First-principles data

Q: What does r2SCAN meta-GGA give for VW3C4 (P63/mmc) (remark: the magnetic order is undecided)?
A: The largest atomic moment is 0.64 μB, the magnetisation is 0.11 T, the size of the spin polarisation at Fermi level is 50 % and the lead of parallel spins over the best other order is 3 meV per magnetic atom.

Q: What does r2SCAN meta-GGA give for AgTi2NbTe6 (C2/m) (remark: the magnetic order is undecided)?
A: The largest atomic moment is 1.04 μB, the magnetisation is 0.08 T, the size of the spin polarisation at Fermi level is 41 % and the lead of parallel spins over the best other order is 0.0 meV per magnetic atom.

Q: What does r2SCAN meta-GGA give for TaNiB (P-3m1)?
A: The largest atomic moment is 0.47 μB, the magnetisation is 0.00 T, the size of the spin polarisation at Fermi level is 0.00 % and the lead of parallel spins over the best other order is -4 meV per magnetic atom.

Q: What does r2SCAN meta-GGA give for tetragonal Sc5Fe2Bi (P4/mmm, no. 123) (remark: the magnetic order is undecided)?
A: The largest atomic moment is 0.76 μB, the magnetisation is 0.12 T, the size of the spin polarisation at Fermi level is 44 % and the lead of parallel spins over the best other order is -6 meV per magnetic atom.